Computed values

| Crystal | Symmetry | System | Method | Remark | Mean atomic volume [A^3/atom] |
|---|---|---|---|---|---|
| Al2In3As3Sb2 | R3m, #160 | +1.5% equibiaxial strain in (10-10) | HSE12s+SOC | - | 29.2 |
| NbTa5Ti2 | I4/mmm, #139 | - | HSE06 | - | 17.7 |
| LiNaS | P4/nmm, #129 | - | PBEsol+D3(BJ) | - | 16.3 |
| CuCaP | P6_3/mmc, #194 | - | MS1 | - | 18.7 |
| CSe2 | Cmce | - | r²SCAN+D3(BJ) | doubtful: two programs disagree under rVV10 | 28.9 |
| Cs2SnCl4I2 | I4/mmm | - | LAK | - | 36.1 |
| TaTiS | P4/nmm, #129 | - | rVV10 | - | 17.4 |
| ZnHgCd2S4 | R3m, #160 | uniaxially strained by +2% along [1-100] | PET-OMat-S (machine-learned potential) | - | 25.0 |